Computed values

Compound  Symmetry  Theory  Result  measured
cobalt monoarsenide (CoAs)  I4/mmm, No. 139  r2SCAN+rVV10  density 6.36 g/cm³; cohesive energy 4.04 eV/atom; states at Fermi level 0.431 per eV per atom  CoAs (modderite, Pnma): density 8.28 g/cm³
Sr3SnOSe4  Pca21  DFT (r2SCAN)  density 4.81 g/cm³; energy above competing phases 59 meV/atom; cohesive energy 4.31 eV/atom  -
CoTi2O4  I41/a, No. 88  r2SCAN+U  density 4.64 g/cm³; energy above competing phases 193 meV/atom  -
MgFeSnO4  P4122, No. 91  r2SCAN+U  density 5.30 g/cm³; energy above competing phases -7 meV/atom  -
Pb2SbI  R-3m  r2SCAN+rVV10  density 7.74 g/cm³; cohesive energy 2.94 eV/atom  -
La2Ge2VN5  P-4, No. 81  DFT (r2SCAN)  density 5.38 g/cm³; energy above competing phases 132 meV/atom; cohesive energy 5.38 eV/atom  -
Ta2Mo2C3  I4/mmm  DFT (r2SCAN)  density 11.82 g/cm³; cohesive energy 7.56 eV/atom; states at Fermi level 0.338 per eV per atom  -
CaY2Ag2O5  Pmmn, No. 59  DFT (r2SCAN)  density 5.81 g/cm³; energy above competing phases 126 meV/atom; cohesive energy 5.53 eV/atom  -